c-indium oxide, Ga–Mo defect pair (Ga$_\text{In}$–Mo$_\text{In}$), charge +2, spin 1/2, on the In site with 6 O at a mean 2.19 Å and the In site with 6 O at a mean 2.19 Å, about C1 symmetry, nucleus: In with 6 O at 2.12 to 2.29 Å, 3.38 Å from the atom with the most spin
functional: r2SCAN on HSE06 geometries
quadrupole coupling eQVzz/h of ¹¹⁵In: 117 MHz
net spin on the atom (in its Voronoi cell): 0.011 electrons